Calculated properties

DFT-r2SCAN run on Si dangling bond (backed by three O) near the interface of SiO2 on Si(001) under 1.5% biaxial tension, 3.6 Å into the amorphous SiO2 from interface 2 (remark: one site in one model; a lower electronic state wasn't relaxed; the same calculation in HSE06 missed its lab check) finished: effective correlation energy U (charge 0) = 1.60 eV
rev-vdW-DF2 run on an adlayer of CHC on Ni/Si-terminated NiSi(010) (axes b < a < c), 1.16 nm² cell (remark: the surface itself rearranges; at best metastable in rev-vdW-DF2) finished: work function (11.3 per nm²) = 3.70 eV, mean Bader charge per adsorbate (11.3 per nm²) = -1.39 e
DFT-r2SCAN run on the Σ83 (119)[1-10] symmetric tilt grain boundary in rock-salt ZrN finished: radius of the largest interstitial hole, to the nearest nucleus = 3.55 Å
DFT-PBEsol run on Ti-site-substituted CaTiO₃ in the perovskite structure (7 Zr per 8 f.u.), one quasi-random cell, stress-free, space group P-1 (remark: not checked against measurements) finished: lowest zone-center optical phonon (40-atom cell, no LO-TO splitting) = 50 cm-1, highest zone-center optical phonon (40-atom cell, no LO-TO splitting) = 769 cm-1
DFT-r2SCAN run on amorphous InGaZnO4 of low density (5.24 g/cm³), Ga atom (neighbours O at 1.83, 1.86 and 1.96 Å; H at 1.55 Å; nearest metal Ga at 3.06 Å; 1.55 Å from the defect) at an O vacancy holding one H (charge -1; as H on metal; the missing O was bonded to 2 Ga and 1 Zn; nearest metals Ga at 2.0 Å, Ga at 2.2 Å, In at 2.6 Å, Zn at 2.6 Å and Ga at 3.3 Å) (remark: not checked against measurements; a learned potential made the glass; it may ionize in a larger cell; metals trap two of the electrons, and in HSE06 such forms are almost never as stable as charge +1; without the cell's charged background, about 0.2 eV higher per unit of positive charge; with the core hole its sign may differ) finished: initial-state Ga 1s binding-energy shift (relative to its element's mean in the defect-free film) = -0.17 eV, initial-state Ga 1s binding-energy shift (relative to the same atom without the defect) = 0.01 eV
harmonic transition-state theory on optB88-vdW//rev-vdW-DF2 run on the reaction Cu(hfac)(vtms)* → Cu(vtms)* + hfac* on Al-terminated θ-CuAl2(001) precovered with 5.5 CH3 per nm², 1.83 nm² cell, hfac: hexafluoroacetylacetonate, vtms: vinyltrimethylsilane, SiC5H12 (remark: the same calculation in rev-vdW-DF2 missed its lab check on clean surfaces' barriers; the surface itself rearranges; the layer rearranges into a higher form than its reference, and a lower one may exist; it may split as it lands; may be too fast, as any rise to the separated fragments isn't counted) finished: log10 of the forward rate constant in s⁻¹ (200 °C) = 10.5, log10 of the forward rate constant in s⁻¹ (300 °C) = 11.0, log10 of the forward rate constant in s⁻¹ (400 °C) = 11.3
r2SCAN on HSE06 geometries run on rutile TiO2 (P42/mnm), vacancy of Ti, charge -1, spin 1/2, about C1 symmetry, nucleus: Ti with 6 O at 1.77 to 2.14 Å, 2.88 Å from the atom with the most spin (remark: this charge is never the stable one; the state is in doubt) finished: quadrupole coupling eQVzz/h of ⁴⁷Ti = -34.2 MHz, net spin on the atom (in its Voronoi cell) = -0.002 electrons
BEEF-vdW on rev-vdW-DF2 geometries run on bare (1̄11) surface of the monoclinic polymorph of ZrO₂, ordered monolayer of the phosphonic acid C2H7O3P (R-PO(OH)2 → RPO3H* + H*, R = ethyl, H* on a surface anion), 4.51 molecules per nm², 2 per cell (remark: not checked against measurements; a proton has passed between the heads, so the equation gives their average form) finished: reaction energy per molecule (from the uncoated surface and the gas, negative if favourable) = -2.13 eV
r2SCAN-D4//ωB97X-D3(BJ) run on gas-phase dissociative electron attachment e⁻ + AlH2(iBu) → AlH(iBu) + H⁻ (remark: not checked against measurements) finished: thermochemical threshold energy at 0 K = 2.72 eV
PBEsol on HSE06 geometries run on ZnO, nearest-neighbor V_Zn–N_O pair, charge +1, spin 1, about C1 symmetry, nucleus: Zn with 3 O at 1.92 to 1.94 Å and 1 N at 2.16 Å, 2.16 Å from the atom with the most spin (remark: the isotropic part lacks core polarization) finished: isotropic ⁶⁷Zn hyperfine coupling a = 22.8 MHz, axial ⁶⁷Zn hyperfine coupling b (A∥ = a + 2b) = 3.55 MHz
transition-state theory on r2SCAN+rVV10 run on clean Si₀.₅Ge₀.₅(100)-p(2×2) with buckled dimers, SiH3Cl adsorbed, 1.22 nm² cell (remark: not checked against measurements; one random arrangement of the alloy) finished: Arrhenius activation energy of molecular desorption (250 °C) = 0.36 eV, log10 of the prefactor of molecular desorption in s⁻¹ (250 °C) = 15.2, log10 of the rate constant of molecular desorption in s⁻¹ (150 °C) = 10.8, log10 of the rate constant of molecular desorption in s⁻¹ (250 °C) = 11.7, log10 of the rate constant of molecular desorption in s⁻¹ (350 °C) = 12.2, log10 of the rate constant of molecular desorption in s⁻¹ (450 °C) = 12.6
ωB97M-V/SMD//B3LYP-D4 with 12 explicit outer waters run on reaction [Pd(OH)(H₂O)₃]⁺(aq) ⇌ [Pd(OH)₂(H₂O)₂](aq) + H⁺(aq) (remark: this method missed its lab check; the method's mean absolute error on like measurements is 1.6 log units) finished: pKa at 25 °C = 4.9, standard Gibbs energy of reaction at 25 °C = 28.0 kJ/mol
LAK on r2SCAN geometries run on amorphous phase of In-Ga-Zn-O with 1:1:2 cation stoichiometry, Zn atom (bonded to 4 O at 1.90 to 2.14 Å), defect-free, quenched sample 6 (remark: such values missed their lab check; a learned potential made the glass) finished: quadrupole coupling C_Q of ⁶⁷Zn = 34.8 MHz
PBE0-D3(BJ)//ωB97X-D3(BJ) run on reaction SeOF₂(g) + e⁻ → SeF₂⁻(g) + O(g) (remark: not checked against measurements) finished: thermochemical threshold energy at 0 K = 2.31 eV
r2SCAN+rVV10//rev-vdW-DF2 run on elementary step CH₃CHCH₂* + * → CH₃CHCH* + H* on NiSi₂(111) with Si termination (remark: the same calculation in rev-vdW-DF2 missed its lab check) finished: activation barrier from the adsorbed reactant = 1.37 eV, energy of the transition state relative to the gas-phase reactant = 0.14 eV
r2SCAN ΔSCF on r2SCAN+rVV10 geometries run on hydroxyl-covered monoclinic HfO₂(1̄11) with OH densities of 2.3 nm⁻² (terminal) and 2.3 nm⁻² (bridging), Mo atom (bonded to 2 O and 2 Cl, and to 2 O of the surface) of intact adsorbed MoO2Cl2, coverage 0.76 per nm² (remark: its lab check passed, but had no case like this; its calibration, in a metal, may not carry over; less sure, as electrons probably drifted into a level that the hole pulls down; functionals disagree widely; less sure for a transition metal in a compound) finished: core-level Mo 3d5/2 binding energy (from the vacuum level of the adsorbate-free surface, calibrated to one measured line) = 237.53 eV
RPBE run on B19 MoIr (remark: not checked against measurements; the phonons aren't converged) finished: electron-phonon coupling constant λ = 0.507, transport electron-phonon coupling constant λ_tr (along a) = 0.516, transport electron-phonon coupling constant λ_tr (along b) = 0.545, transport electron-phonon coupling constant λ_tr (along c) = 0.429, logarithmic average phonon energy ω_log = 19.3 meV
rev-vdW-DF2 run on a bilayer of α-In2Se3 (fourfold side up) on α-In2Se3 (fourfold side down) in AbBcA BaCcB stacking, under a vertical pressure of 8 GPa, sites lettered from the bottom, anions in capitals (remark: not checked against measurements; rough, as the gap is nearly or fully closed; a layer's own planes slip at some shifts, so it may keep its form only by symmetry; the stacking is a saddle in r2SCAN+rVV10 once the layers' own planes may shear) finished: electrostatic potential step (vacuum above minus below) = 77.2 mV, interlayer shear mode of rigid layers = 27.4 cm-1, interlayer breathing mode of rigid layers = 47.9 cm-1, mean electrostatic potential at the upper layer's atoms minus the lower's = 77.8 mV
ωB97X-D3(BJ) run on intermediate of the gas-phase ligand exchange ScCp2Cl + AlH3 → ScHCp2 + AlH2Cl, singlet, with both the old and the new bonds finished: Sc-Cl distance (bond that the reaction breaks) = 2.56 Å, Sc-Cl Mayer bond order (bond that the reaction breaks) = 0.54, Al-H distance (bond that the reaction breaks) = 1.66 Å, Al-H Mayer bond order (bond that the reaction breaks) = 0.56, Sc-H distance (bond that the reaction forms) = 1.98 Å, Sc-H Mayer bond order (bond that the reaction forms) = 0.39
RPBE-D3//r2SCAN+rVV10 run on AlCl₃(ads) on β-Si₃N₄(0001), surface termination 6.0 NH₂/nm² + 6.0 NH/nm², coverage 0.67 per nm², intact (remark: not checked against measurements) finished: adsorption energy (against half a free Al2Cl6 molecule) = -1.67 eV
ωB97M(2)//PBE0-D3(BJ) run on gas-phase reaction AlF → Al + F (remark: not checked against measurements) finished: reaction enthalpy at 298 K = 674.0 kJ/mol
transition-state theory on optB88-vdW//r2SCAN+rVV10 run on SiOCH model surface of methylated a-SiO₂ (2.8 Si-CH₃/nm², 1.4 OH/nm²), bis(ethylcyclopentadienyl)ruthenium adsorbed on a full inhibitor layer of butyltrihydroxysilane (bound by Si(nBu)(OH)3 → SiC4H11O3* + H*; 2.8 per nm²), 1.45 nm² cell (remark: not checked against measurements; one patch of a glass that a learned potential made; the slab may have a lower form; with estimated vibrations) finished: Arrhenius activation energy of molecular desorption (250 °C) = 0.98 eV, log10 of the rate constant of molecular desorption in s⁻¹ (150 °C) = 6.6, log10 of the rate constant of molecular desorption in s⁻¹ (250 °C) = 8.8, log10 of the rate constant of molecular desorption in s⁻¹ (350 °C) = 10.3
DFT-r2SCAN run on amorphous In-Ga oxide (In:Ga = 1:1), In atom (neighbours O at 2.06, 2.07, 2.12, 2.14 and 2.34 Å; nearest metal Ga at 3.19 Å; 2.56 Å from the defect) at interstitial H (charge +1; as a hydroxyl; nearest metals Ga at 2.4 Å, In at 2.6 Å, In at 2.6 Å, In at 2.9 Å and In at 3.2 Å) (remark: not checked against measurements; a learned potential made the glass; without the cell's charged background, about 0.2 eV higher per unit of positive charge; with the core hole its sign may differ) finished: initial-state In 1s binding-energy shift (relative to its element's mean in the defect-free film) = 0.76 eV, initial-state In 1s binding-energy shift (relative to the same atom without the defect) = 0.54 eV
harmonic transition-state theory on optB88-vdW//rev-vdW-DF2 run on surface reaction CoCl(ads) + H(ads) → Co(ads) + HCl(ads) on CoAl(110), Al/Co-terminated (remark: the same calculation in rev-vdW-DF2 missed its lab check on barriers; the program warned about an electronic state; no saddle was found on the path) finished: log10 of the forward rate constant in s⁻¹ (200 °C, per site at unit coverages) = -7.1, log10 of the forward rate constant in s⁻¹ (300 °C, per site at unit coverages) = -3.3, log10 of the forward rate constant in s⁻¹ (400 °C, per site at unit coverages) = -0.6
LDA on r2SCAN geometries run on AlP (F4̄3m), slip by 1/6[11-2] on (111), in the glide set (remark: not checked against measurements) finished: unstable stacking fault energy (relaxed only along the normal) = 1465 mJ/m², fault energy after the whole slip (relaxed only along the normal) = 13.0 mJ/m²
LAK on r2SCAN geometries run on amorphous phase of In-Ga-Zn-O with 2:2:1 cation stoichiometry, O atom (bonded to 2 In, 1 Ga and 1 Zn at 1.90 to 2.25 Å), defect-free, quenched sample 1 (remark: such values missed their lab check; a learned potential made the glass) finished: quadrupole coupling C_Q of ¹⁷O = -2.41 MHz
transition-state theory with Eckart tunneling on r2SCAN-D4//ωB97X-D3(BJ) run on oxidative addition [Rh(Me-amd)(CO)₂] + SiH₄ → [RhH(Me-amd)(SiH₃)(CO)₂] in the gas phase, Me-amd: N,N'-dimethylacetamidinate (remark: the same calculation in ωB97M-V missed its lab check on rates; may be far slower at low pressure) finished: log10 of the rate constant in cm³ molecule⁻¹ s⁻¹ (100 °C, high-pressure limit) = -19.4, log10 of the rate constant in cm³ molecule⁻¹ s⁻¹ (200 °C, high-pressure limit) = -18.2, log10 of the rate constant in cm³ molecule⁻¹ s⁻¹ (300 °C, high-pressure limit) = -17.4, log10 of the rate constant in cm³ molecule⁻¹ s⁻¹ (400 °C, high-pressure limit) = -16.8
ωB97M-V//ωB97X-D3(BJ) run on the gas-phase dissociative ionization e⁻ + MnOBr → MnBr⁺ + O + 2 e⁻ (remark: not checked against measurements; spin-contaminated) finished: thermochemical threshold energy at 0 K = 11.70 eV
rev-vdW-DF2 run on CHCCHCCHCHO on the (0001) surface of ruthenium (remark: this method missed its lab check on binding energies) finished: harmonic free energy of adsorption at 10 Pa (200 °C) = -4.80 eV, harmonic free energy of adsorption at 10 Pa (300 °C) = -4.45 eV, harmonic free energy of adsorption at 10 Pa (400 °C) = -4.10 eV
transition-state theory on optB88-vdW//r2SCAN+rVV10 run on amorphous Al2O3 with 7.2 OH per nm², reaction Mo(CO)6 → Mo(CO)5* + CO at a full inhibitor layer of butyl(dimethylamino)dimethylsilane (bound by SiMe2(nBu)(NMe2) + H* → SiC6H15* + C2H7N; 2.7 per nm²), 1.11 nm² cell, gas at 10 Pa (remark: not checked against measurements; from a constrained structure, not a true saddle; one patch of a glass that a learned potential made; the slab has a lower form; with estimated vibrations) finished: Arrhenius activation energy of the reaction from the adsorbed state (250 °C) = 5.84 eV, log10 of the rate constant of the reaction from the adsorbed state in s⁻¹ (250 °C) = -44.0, log10 of the reaction probability per collision (250 °C) = -55.2
DFT-HSE06 run on O interstitial in 1:1:4 (In:Ga:Zn) amorphous In-Ga-Zn oxide, at a site where it rests at charge 0 as a peroxide ion, with O bonded to Zn at 1.94 Å, Zn at 2.02 Å, Zn at 2.26 Å, and O bonded to In at 2.11 Å, In at 2.19 Å (remark: a learned potential made the glass; not checked against measurements, and a related check on crystals missed; a single hole may be bound too weakly; one site in one model) finished: transition level below conduction band (0/-1) = -0.06 eV, transition level below conduction band (-1/-2) = 1.60 eV, transition level above valence band (0/-1) = 2.42 eV, transition level above valence band (-1/-2) = 0.75 eV
DFT (LDA) run on Ga-doped rutile TiO₂ with 2 Ga replacing Ti and 1 O vacancy per 8 formula units, lowest arrangement found, (001) film at +2% biaxial strain, space group P1, the ideal rutile cell's axes a ≤ b (remark: not checked against measurements; undoped rutile TiO2 comes out much too soft; includes local shifts around the defects) finished: mean polar displacement of Ti along a = 0.057 Å, mean polar displacement of Ti along b = 0.046 Å, mean polar displacement of Ti along c = 0.073 Å